We ran PET-MAD-S 1.6 (machine-learned potential) on 3R-AgGaO₂(112̄0) surface (7.5 Å film) and found that its E_surf is 1.1 J/m^2.
When the (112̄0) facet of geikielite (MgTiO₃) (space group R3̄) (10.1 Å film) is calculated with GGA-PBE (remark: doubtful: it includes the strain energy of another functional's geometry), the E_surf is 1.2 J/m^2.
We ran GGA-PBEsol on TiMoGe₂Si₂(100) surface (space group C2) (4.2 Å film) and found that its E_surf is 1.5 J/m^2.
We ran PBE+rVV10L on IrCuAl₂(110) surface (space group Cmme) (6.5 Å film) (remark: doubtful: it includes the strain energy of another functional's geometry) and found that its E_surf is 1.9 J/m^2.
When cubic Na₃Bi(110) surface (8.1 Å film) is calculated with MS2 (remark: doubtful: it includes the strain energy of another functional's geometry), the E_surf is 0.4 J/m^2.
We ran GGA-PBE on dhcp K(101̄0) surface (4.1 Å film) and found that its E_surf is 0.1 J/m^2. In experiments on K (bcc, Im-3m), the mean surface energy is 0.149 J/m².
We ran r2SCAN+rVV10 on the (10-10) surface of MoN (space group P63/mmc) (12.4 Å film) (remark: doubtful: it includes the strain energy of another functional's geometry) and found that its E_surf is 2.6 J/m^2.
We ran LAK on pyrite-type MgTe₂(111) surface (space group Pa3̄) (12.3 Å film) (remark: doubtful: it includes the strain energy of another functional's geometry) and found that its E_surf is 0.7 J/m^2.
When TiNbSi₄(010) surface (space group Amm2) (7.0 Å film) is calculated with GGA-PBEsol, the E_surf is 2.1 J/m^2.
We ran GGA-PBE on Na₃BiO₄(100) surface (space group I4̄2m) (10.5 Å film) and found that its E_surf is 0.7 J/m^2.
When ordered Ga₀.₈Al₀.₂P(100) surface (space group Imm2) (7.8 Å film) is calculated with PBE+D4 (remark: doubtful: it includes the strain energy of another functional's geometry), the E_surf is 1.1 J/m^2.
When the (100) surface of LaNiZnSi (space group Cmmm) (6.2 Å film) is calculated with r²SCAN (remark: doubtful: it includes the strain energy of another functional's geometry), the E_surf is 1.3 J/m^2.
When the (110) surface of TiNbGa2 (space group Pmmm) (11.4 Å film) is calculated with DFT-LDA, the E_surf is 1.9 J/m^2.
When MgCd₂ZnO₄(112̄0) surface (space group P3m1) (8.5 Å film) is calculated with MACE-MPA-0 (machine-learned potential), the E_surf is 0.7 J/m^2.
We ran r²SCAN on θ-TaN(112̄0) surface (space group P6̄m2) (10.2 Å film) and found that its E_surf is 3.4 J/m^2.
We ran SevenNet-l3i5 (machine-learned potential) on TiCoBi(110) surface (space group F4̄3m) (6.3 Å film) and found that its E_surf is 1.3 J/m^2.
When the (010) surface of TiNbMo2 (space group Imm2) (8.8 Å film) is calculated with MACE-MPA-0 (machine-learned potential), the E_surf is 2.4 J/m^2.
When ordered Mg₀.₂₅Zn₀.₇₅O(112̄0) surface (space group R3m) (6.4 Å film) is calculated with GGA-PBEsol, the E_surf is 1.1 J/m^2.
When alpha-CdSO₄(100) surface (6.5 Å film) is calculated with SevenNet-l3i5 (machine-learned potential), the E_surf is 0.3 J/m^2.
We ran PBE+D3(BJ) on rock-salt BaS(001) surface (9.6 Å film) and found that its E_surf is 0.5 J/m^2.
When ordered Sn₀.₇₅Si₀.₂₅(110) surface (space group I4̄2d) (8.4 Å film) is calculated with DFT-LDA (remark: doubtful: it includes the strain energy of another functional's geometry), the E_surf is 0.6 J/m^2.
When the (001) surface of CoPdSi2 (space group P21) (9.2 Å film) is calculated with r²SCAN (remark: doubtful: it includes the strain energy of another functional's geometry), the E_surf is 1.3 J/m^2.
When the (100) surface of HfNiGeSi (space group Pmn21) (7.8 Å film) is calculated with GGA-PBEsol, the E_surf is 1.4 J/m^2.
When CdMnTe₂(112̄0) surface (space group P3̄m1) (4.2 Å film) is calculated with PET-OMat-S (machine-learned potential), the E_surf is 0.0 J/m^2.
When the (110) surface of LiAuCuIn (space group F-43m) (8.8 Å film) is calculated with PET-OMAD-S (machine-learned potential), the E_surf is 0.9 J/m^2.
We ran PET-OMat-S (machine-learned potential) on TaNbW₂Si₈(010) surface (space group Cmm2) (4.0 Å film) and found that its E_surf is 2.1 J/m^2.
When arsenopyrite-type FeSbS(010) surface (11.7 Å film) is calculated with GGA-PBE (remark: doubtful: it includes the strain energy of another functional's geometry), the E_surf is 0.9 J/m^2.
We ran PET-OMat-S (machine-learned potential) on ordered InP₀.₅As₀.₅(112̄0) surface (space group R3m) (10.7 Å film) and found that its E_surf is 0.5 J/m^2.
When ordered Ta₀.₅Nb₀.₅W(001) surface (space group C2/c) (4.6 Å film) is calculated with PET-OMAD-S (machine-learned potential), the E_surf is 2.9 J/m^2.
When ordered Ga₀.₅Al₀.₅Sb(112̄0) surface (space group R3m) (4.4 Å film) is calculated with GGA-PBE, the E_surf is 0.4 J/m^2.
When the (001) facet of osbornite (TiN) (6.4 Å film) is calculated with rev-vdW-DF2 (remark: doubtful: it includes the strain energy of another functional's geometry), the E_surf is 1.7 J/m^2.
We ran WC on the (110) surface of ZnTe (space group F-43m) (10.9 Å film) (remark: doubtful: it includes the strain energy of another functional's geometry) and found that its E_surf is 0.4 J/m^2. As measured, it has a surface energy of 0.56 J/m² ((110) face, fracture energy, fracture experiments).